DFT results

Crystal, Case, Functional, Remark, Result
amorphous InGaZnO4 generated with a cooling rate of 270 K/ps, "O atom (neighbours Ga at 1.82 Å (which has 3 O), Ga at 1.89 Å (4 O), In at 2.11 Å (6 O); 2.33 Å from the defect) at an O vacancy (charge +1; the missing O was bonded to 1 In, 1 Ga and 2 Zn; nearest metals Ga at 1.8 Å, Zn at 2.1 Å, In at 2.3 Å, Zn at 2.7 Å and Ga at 3.5 Å)", LAK on r2SCAN geometries, a learned potential made the glass; it may ionize in a larger cell; this form is never the stable one in HSE06, atomic s spin population ρ_s in the PAW sphere 0.007 electrons; p-electron spin moment of the atom within its PAW sphere 0.036 electrons
a-In–Ga–Zn–O with cation ratio In:Ga:Zn = 5:1:3, "O atom (neighbours In at 2.12 Å (which has 5 O), In at 2.13 Å (5 O), In at 2.28 Å (5 O), In at 2.45 Å (5 O); 2.85 Å from the defect) at an O vacancy (charge +1; the missing O was bonded to 2 In, 1 Ga and 1 Zn; nearest metals In at 2.1 Å, Zn at 2.3 Å, In at 2.6 Å, In at 3.2 Å and Ga at 3.2 Å)", LAK on r2SCAN geometries, a learned potential made the glass; it may ionize in a larger cell; this form is never the stable one in HSE06, atomic s spin population ρ_s in the PAW sphere 0.007 electrons; p-electron spin moment of the atom within its PAW sphere 0.038 electrons
a-In–Ga–Zn–O with cation ratio In:Ga:Zn = 1:1:2, "Ga atom (neighbours O at 1.80, 1.85 and 1.87 Å; nearest metal Zn at 2.79 Å; 1.86 Å from the defect) with the most spin in its sphere at an O vacancy (charge +1; the missing O was bonded to 2 In, 1 Ga and 1 Zn; nearest metals Ga at 1.9 Å, In at 2.1 Å, Zn at 2.5 Å, In at 2.7 Å and Ga at 3.0 Å)", LAK on r2SCAN geometries, a learned potential made the glass; this form is never the stable one in HSE06, atomic s spin population ρ_s in the PAW sphere 0.055 electrons; p-electron spin moment of the atom within its PAW sphere 0.069 electrons; d contribution to the atomic spin moment inside the PAW sphere 0.008 electrons
amorphous In-Zn oxide (In:Zn = 1:2), "In atom (neighbours O at 2.03, 2.13, 2.16 and 2.54 Å; nearest metal Zn at 3.02 Å; 1.86 Å from the defect) with the most spin in its sphere at an O vacancy (charge +1; the missing O was bonded to 4 In; nearest metals In at 1.9 Å, In at 2.0 Å, In at 2.5 Å, Zn at 2.9 Å and In at 3.0 Å)", r²SCAN, a learned potential made the glass; it may ionize in a larger cell; this form is never the stable one in HSE06, atomic s spin population ρ_s in the PAW sphere 0.084 electrons; p-electron spin moment of the atom within its PAW sphere 0.057 electrons; d contribution to the atomic spin moment inside the PAW sphere 0.006 electrons
a-In-Ga-O (cation ratio In:Ga = 1:1), "O atom (neighbours Ga at 1.86 Å (which has 3 O), In at 2.21 Å (6 O), In at 2.21 Å (6 O), In at 2.40 Å (6 O); 3.1 Å from the defect) at an O vacancy (charge +1; the missing O was bonded to 1 In and 2 Ga; nearest metals Ga at 1.7 Å, In at 1.9 Å, Ga at 2.5 Å, Ga at 3.3 Å and In at 3.4 Å)", HSE06 on r2SCAN geometries, a learned potential made the glass; this form is never the stable one in HSE06, atomic s spin population ρ_s in the PAW sphere 0.003 electrons; p-electron spin moment of the atom within its PAW sphere 0.033 electrons
amorphous In-Zn oxide (In:Zn = 1:3), "Zn atom (neighbours O at 1.91, 1.92 and 2.01 Å; nearest metal Zn at 3.01 Å; 2.0 Å from the defect) at an O vacancy (charge +1; the missing O was bonded to 1 In and 3 Zn; nearest metals Zn at 1.8 Å, Zn at 2.0 Å, Zn at 2.4 Å, In at 2.6 Å and Zn at 3.1 Å)", HSE06 on r2SCAN geometries, a learned potential made the glass; it may ionize in a larger cell; this form is never the stable one in HSE06, atomic s spin population ρ_s in the PAW sphere 0.034 electrons; p-electron spin moment of the atom within its PAW sphere 0.038 electrons; d contribution to the atomic spin moment inside the PAW sphere 0.007 electrons
a-In–Ga–Zn–O with cation ratio In:Ga:Zn = 5:1:6, "O atom (neighbours Zn at 1.97 Å (which has 4 O), In at 2.08 Å (6 O), In at 2.08 Å (5 O); 2.38 Å from the defect) at interstitial H (charge 0; as H on metal; nearest metals Zn at 1.7 Å, Zn at 1.7 Å, In at 3.0 Å, Ga at 3.3 Å and Zn at 3.7 Å)", r²SCAN, a learned potential made the glass; the structure isn't a minimum in HSE06; this form is never the stable one in HSE06, atomic s spin population ρ_s in the PAW sphere 0.005 electrons; p-electron spin moment of the atom within its PAW sphere 0.108 electrons
amorphous In2O3, "In atom (neighbours O at 2.09, 2.11, 2.16, 2.17 and 2.24 Å; nearest metal In at 3.06 Å; 2.25 Å from the defect) at an O vacancy (charge +1; the missing O was bonded to 4 In; nearest metals In at 2.0 Å, In at 2.3 Å, In at 2.4 Å, In at 2.8 Å and In at 4.0 Å)", r²SCAN, a learned potential made the glass; it may ionize in a larger cell; this form is never the stable one in HSE06, atomic s spin population ρ_s in the PAW sphere 0.009 electrons; p-electron spin moment of the atom within its PAW sphere 0.014 electrons; d contribution to the atomic spin moment inside the PAW sphere 0.010 electrons